First-principles data

crystal; space group; functional; largest atomic moment [μB]; magnetisation [T]; size of the spin polarisation at Fermi level [%]; lead of parallel spins over the best other order [meV per magnetic atom]
MnCoB; Fmmm; r²SCAN; 2.86; 0.80; 52; -25